* Pd₂NiSn (Fm3̄m): MACE-MPA-0 (machine-learned potential) (remark: doubtful: the cell is unstable against strain in DFT) C11 132.3 GPa, C12 157.3 GPa, C44 81.54 GPa
* LiYOSe (R3m): DFT (PBEsol) (remark: doubtful: the cell is unstable against strain in DFT) C11 132.5 GPa, C12 62.21 GPa, C13 24.49 GPa, C33 43.32 GPa, C44 7.79 GPa
* Cu4PtAl5 (P4/mmm): PET-MAD-S 1.6 (machine-learned potential) C11 119.5 GPa, C12 126.5 GPa, C13 118.7 GPa, C33 171.4 GPa, C44 87.80 GPa
* Zr₅Pt₃ (P4̄m2): EAM (force field) C11 215.3 GPa, C12 75.41 GPa, C13 87.54 GPa, C33 230.9 GPa, C44 7.29 GPa
* Ag4Al (I4/m): EAM (force field) (remark: doubtful: it relaxed to a cell whose proportions differ from the given one's by over 8%) C11 136.7 GPa, C12 59.08 GPa, C13 80.86 GPa, C33 118.0 GPa, C44 36.44 GPa, highest Γ-point phonon frequency of the simulation cell 223.2 1/cm
* Tl₂CaGeS₄ (I4̄2m): DFT (LDA) (remark: doubtful: the cell is unstable against strain in DFT) C11 60.74 GPa, C12 16.17 GPa, C13 25.31 GPa, C33 91.25 GPa, C44 -13.09 GPa
* Mg₃Ti₄Al (P4/mmm): MACE-MPA-0 (machine-learned potential) (remark: doubtful: it relaxed to a cell whose proportions differ from the given one's by over 8%) C11 52.24 GPa, C12 91.79 GPa, C13 69.47 GPa, C33 108.6 GPa, C44 68.86 GPa
* LaAu₂ZnGa₂ (P3̄m1): SevenNet-0 (machine-learned potential) C11 117.6 GPa, C12 91.31 GPa, C13 64.25 GPa, C33 94.00 GPa, C44 -17.54 GPa
* Na₂CuNbS₄ (I4̄2m): DFT (PBEsol) C11 49.74 GPa, C12 34.79 GPa, C13 33.17 GPa, C33 63.90 GPa, C44 -4.27 GPa
* MgHg3O4 (P-43m): hybrid DFT (HSE06) (remark: doubtful: the cell is unstable against strain in DFT) C11 116.1 GPa, C12 98.15 GPa, C44 -2.04 GPa
* NiPbO₃ (R3̄): MACE-MPA-0 (machine-learned potential) C11 61.04 GPa, C12 22.72 GPa, C13 13.50 GPa, C33 32.58 GPa, C44 0.28 GPa
* SrAg₂Te₂ (P3̄m1): PET-OMAD-S (machine-learned potential) (remark: doubtful: the cell is unstable against strain in DFT) C11 69.49 GPa, C12 36.56 GPa, C13 32.83 GPa, C33 65.30 GPa, C44 -5.51 GPa
* Ti₂WNbRu₄ (P4/mmm): DFT (PBEsol) (remark: doubtful: the cell is unstable against strain in DFT) C11 355.2 GPa, C12 173.7 GPa, C13 236.6 GPa, C33 320.4 GPa, C44 92.00 GPa
* Pb₂ZnSnSe₄ (R3̄m): PET-OMat-S (machine-learned potential) C11 49.72 GPa, C12 55.34 GPa, C13 38.46 GPa, C33 80.78 GPa, C44 18.70 GPa
* HfAuPtZn (F4̄3m): MACE-MPA-0 (machine-learned potential) C11 166.1 GPa, C12 115.3 GPa, C13 146.0 GPa, C33 149.6 GPa, C44 38.20 GPa
* MgRuAgSi (F4̄3m): SevenNet-0 (machine-learned potential) C11 165.8 GPa, C12 130.7 GPa, C44 -72.45 GPa
* HfGa₇ (Fm3̄m): PET-OMat-S (machine-learned potential) C11 92.64 GPa, C12 100.0 GPa, C44 7.07 GPa
* MgAl₂Te₄ (P4/nbm): DFT (PBEsol) (remark: doubtful: the cell is unstable against strain in DFT) C11 -91.63 GPa, C12 164.7 GPa, C13 16.65 GPa, C33 92.78 GPa, C44 3.85 GPa
* CdGeN₂ (R3̄m): PET-OMAD-S (machine-learned potential) C11 76.27 GPa, C12 64.77 GPa, C13 68.53 GPa, C33 250.0 GPa, C44 -126.9 GPa
* Sc₄HfTiCo₆ (I4/mmm): SevenNet-0 (machine-learned potential) C11 164.4 GPa, C12 100.3 GPa, C13 102.5 GPa, C33 161.2 GPa, C44 -0.40 GPa
* SrCaPCl (P3m1): PET-OMAD-S+D3(BJ) (machine-learned potential) C11 64.69 GPa, C12 23.73 GPa, C13 27.63 GPa, C33 71.07 GPa, C44 -0.47 GPa
* Au₃Zn (I4/mmm): DFT (PBEsol) (remark: doubtful: the cell is unstable against strain in DFT) C11 154.1 GPa, C12 180.8 GPa, C13 145.7 GPa, C33 178.9 GPa, C44 25.84 GPa
* ScZn₃GaSe₆ (R3m): MACE-MPA-0 (machine-learned potential) C11 64.64 GPa, C12 23.31 GPa, C13 1.49 GPa, C33 15.96 GPa, C44 -1.98 GPa
* Pt₂Fe₇ (P3̄1m): DFT (PBEsol) (remark: doubtful: the cell is unstable against strain in DFT) C11 234.4 GPa, C12 165.0 GPa, C13 197.0 GPa, C33 280.3 GPa, C44 -283.0 GPa
* KIBr2 (R-3m): DFT (PBEsol) C11 8.14 GPa, C12 6.72 GPa, C13 8.52 GPa, C33 21.78 GPa, C44 0.17 GPa
* TlNaS (P4/nmm): PET-OMAD-S+D3(BJ) (machine-learned potential) (remark: doubtful: the cell is unstable against strain in DFT) C11 52.81 GPa, C12 21.89 GPa, C13 23.09 GPa, C33 67.44 GPa, C44 -6.78 GPa
* Ge2N2O (I4/mmm): PET-OMAD-S (machine-learned potential) (remark: doubtful: the cell is unstable against strain in DFT) C11 202.1 GPa, C12 235.8 GPa, C13 69.13 GPa, C33 344.9 GPa, C44 46.71 GPa
* Ta2WRu2 (I4mm): DFT (PBEsol) (remark: doubtful: the cell is unstable against strain in DFT) C11 235.4 GPa, C12 365.2 GPa, C13 222.9 GPa, C33 375.4 GPa, C44 65.91 GPa
* NaRbSeO4 (I-4): DFT (PBEsol) C11 37.25 GPa, C12 19.47 GPa, C13 18.90 GPa, C33 23.85 GPa, C44 -1.26 GPa
* scheelite LuNbO₄ (I4₁/a): DFT (PBEsol) (remark: doubtful: the cell is unstable against strain in DFT) C11 281.9 GPa, C12 130.9 GPa, C13 73.05 GPa, C33 229.7 GPa, C44 32.98 GPa